* a-InGaZnO4 (cooling rate 270 K/ps), Zn atom (bonded to 4 O; 2.42 Å from the defect) (the higher in coupling of 2 such) at an O vacancy holding two H (charge +2; as one H on metal and a hydroxyl; the missing O was bonded to 2 Ga and 1 Zn; nearest metals Ga at 1.8 Å, Zn at 1.9 Å, Ga at 2.4 Å, In at 2.8 Å and Zn at 3.6 Å): LAK on r2SCAN geometries (remark: such values missed their lab check; a learned potential made the glass; includes a lasting rearrangement of the glass) quadrupole coupling C_Q of ⁶⁷Zn 28.8 MHz